Simulation summary

- Br5 Na2 Tl3 in No. 12: PET-OMat-S (machine-learned potential) (remark: without LO-TO splitting) ω_max(Γ) 134 cm^-1
- Ir3 La1 Mg3 Y2 in No. 38: PET-OMat-S (machine-learned potential) (remark: without LO-TO splitting) ω_max(Γ) 303 cm^-1
- Au2 I4 Rb1 Tl1 in No. 23: DFT-PBEsol (remark: without LO-TO splitting) ω_max(Γ) 190 cm^-1
- Cu1 Ge1 Hf2 in No. 11: DFT (r2SCAN) (remark: without LO-TO splitting) ω_max(Γ) 256 cm^-1